Computed values

At the r2SCAN level, monoclinic Cs<sub>2</sub>Ni<sub>2</sub>PuS<sub>4</sub> (cesium nickel plutonium sulfide) (space group #12) shows a magnitude of the Ni spin magnetic moment with spin-orbit coupling of 1.07 μ_B, a magnitude of the Pu spin magnetic moment with spin-orbit coupling of 4.34 μ_B, a magnitude of the S spin magnetic moment with spin-orbit coupling of 0.13 μ_B and a total spin magnetization with SOC of 1.86 μB per formula unit. At the r2SCAN level, monoclinic NiTi<sub>2</sub>Te<sub>4</sub> (nickel titanium telluride) (space group #12) shows a magnitude of the Ni spin magnetic moment with spin-orbit coupling of 0.69 μ_B, a magnitude of the Ti spin magnetic moment with spin-orbit coupling of 0.48 μ_B and a total spin magnetization with SOC of 0.12 μB per formula unit. At the r2SCAN level, trigonal NaOsTeO<sub>6</sub> (space group #149) shows a magnitude of the Os spin magnetic moment with spin-orbit coupling of 1.24 μ_B. At the r2SCAN level, monoclinic Tl<sub>2</sub>Cu<sub>2</sub>MnS<sub>4</sub> (thallium copper manganese sulfide) (space group #12) shows a magnitude of the Mn spin magnetic moment with spin-orbit coupling of 3.72 μ_B and a total spin magnetization with SOC of 3.63 μB per formula unit. At the r2SCAN+rVV10 level, Rb3MnSc3Te8 (space group R-3m) shows a magnitude of the Mn spin magnetic moment with spin-orbit coupling of 3.99 μ_B and a total spin magnetization with SOC of 3.50 μB per formula unit. At the r2SCAN+U+rVV10 level, tetragonal Cs<sub>2</sub>WI<sub>2</sub>Cl<sub>4</sub> (space group #139) shows a magnitude of the W spin magnetic moment with spin-orbit coupling of 1.22 μ_B. According to r2SCAN+rVV10, monoclinic RbMnPuSe<sub>3</sub> (rubidium manganese plutonium selenide) (space group #11) has a magnitude of the Mn spin magnetic moment with spin-orbit coupling of 4.08 μ_B and a magnitude of the Pu spin magnetic moment with spin-orbit coupling of 4.57 μ_B. At the r2SCAN+U level, Rb2Pu3O8(TeO3)2 (space group P-1) shows a magnitude of the Pu spin magnetic moment with spin-orbit coupling of 1.55 μ_B and a total spin magnetization with SOC of 5.60 μB per formula unit. According to r2SCAN, orthorhombic Ti<sub>12</sub>Sn<sub>3</sub>Sb (titanium tin antimonide) (space group #47) has a magnitude of the Ti spin magnetic moment with spin-orbit coupling of 0.80 μ_B and a total spin magnetization with SOC of 13.61 μB per formula unit. At the r2SCAN level, monoclinic NaYbMnS<sub>3</sub> (sodium ytterbium manganese sulfide) (space group #11) shows a magnitude of the Yb spin magnetic moment with spin-orbit coupling of 0.42 μ_B and a magnitude of the Mn spin magnetic moment with spin-orbit coupling of 3.92 μ_B. At the r2SCAN+rVV10 level, orthorhombic AmIBr (space group #62) shows a magnitude of the Am spin magnetic moment with spin-orbit coupling of 6.51 μ_B and a total spin magnetization with SOC of 6.87 μB per formula unit. According to r2SCAN+rVV10, tetragonal intermetallic SrRhBi<sub>2</sub> (space group #129) has a magnitude of the Rh spin magnetic moment with spin-orbit coupling of 0.33 μ_B and a total spin magnetization with SOC of 0.38 μB per formula unit.